Calculations on an O atom (bonded to 3 Ga; 3.61 Å from the defect) at interstitial H (charge -1; as a hydroxyl; nearest metals Ga at 2.4 Å, Ga at 2.5 Å, Ga at 2.7 Å, Ga at 3.3 Å and Ga at 3.3 Å) in non-crystalline Ga2O3 with LAK on r²SCAN geometries (remark: such values missed their lab check; a learned potential made the glass; metals trap two of the electrons; includes a lasting rearrangement of the glass) yield a quadrupole coupling C_Q of ¹⁷O of 5.06 MHz.
Calculations on an O atom (bonded to 2 In and 2 Zn; 2.93 Å from the defect) at an O vacancy (charge +2; the missing O was bonded to 2 In and 2 Zn; nearest metals Zn at 2.2 Å, In at 2.3 Å, In at 2.5 Å, Zn at 2.5 Å and In at 3.4 Å) in amorphous In-Ga-Zn oxide (In:Ga:Zn = 10:1:1) with HSE06 on r²SCAN geometries (remark: such values missed their lab check; a learned potential made the glass) yield a quadrupole coupling C_Q of ¹⁷O of -2.23 MHz.
With LAK on r²SCAN geometries, we obtain for an O atom (bonded to 4 Zn at 1.96 to 2.08 Å) in a-In-Zn-O (cation ratio In:Zn = 1:5) (quenched sample no. 3, free of defects) (remark: such values missed their lab check; a learned potential made the glass) a quadrupole coupling C_Q of ¹⁷O of -3.09 MHz.
Calculations on an O atom (bonded to 4 In at 2.17 to 2.29 Å) in a-In-Zn-O (cation ratio In:Zn = 5:1) (quenched sample no. 4, free of defects) with r²SCAN with semicore states (remark: such values missed their lab check; a learned potential made the glass) yield a quadrupole coupling C_Q of ¹⁷O of 2.65 MHz.
Calculations on an O atom (bonded to 2 Ga and 1 Zn at 1.84 to 1.96 Å) in amorphous Ga-Zn oxide (Ga:Zn = 1:1) (defect-free, quenched sample 5) with r²SCAN with semicore states (remark: such values missed their lab check; a learned potential made the glass) yield a quadrupole coupling C_Q of ¹⁷O of 4.35 MHz.
With HSE06 on r²SCAN geometries, we obtain for an O atom (bonded to 3 In; 3.32 Å from the defect) at interstitial H (charge -1; as a hydroxyl; nearest metals In at 2.3 Å, Zn at 2.3 Å, Zn at 2.6 Å, In at 2.7 Å and In at 2.8 Å) in amorphous indium gallium zinc oxide with an atomic ratio of In:Ga:Zn = 3:1:1 (remark: such values missed their lab check; a learned potential made the glass; it may ionize in a larger cell; metals trap two of the electrons, and in HSE06 such forms are almost never as stable as charge +1) a quadrupole coupling C_Q of ¹⁷O of 5.18 MHz.
With LAK on r²SCAN geometries, we obtain for an O atom (bonded to 1 In, 1 Ga and 1 Zn at 1.82 to 2.10 Å) in amorphous indium gallium zinc oxide with an atomic ratio of In:Ga:Zn = 2:1:3 (quenched sample no. 7, free of defects) (remark: such values missed their lab check; a learned potential made the glass) a quadrupole coupling C_Q of ¹⁷O of 4.62 MHz.
Calculations on an O atom (neighbours Zn at 1.92 Å (which has 4 O), Ga at 1.95 Å (4 O), In at 2.19 Å (5 O), In at 2.46 Å (6 O); 2.85 Å from the defect) at an O vacancy (charge 0; the missing O was bonded to 1 In and 2 Ga; nearest metals Ga at 1.6 Å, In at 1.7 Å, Ga at 2.2 Å, Zn at 2.9 Å and In at 3.1 Å) in amorphous indium gallium zinc oxide with an atomic ratio of In:Ga:Zn = 2:3:1 with HSE06 on r²SCAN geometries (remark: such values missed their lab check; a learned potential made the glass) yield a quadrupole coupling C_Q of ¹⁷O of -3.05 MHz and a field-gradient asymmetry η of 0.46.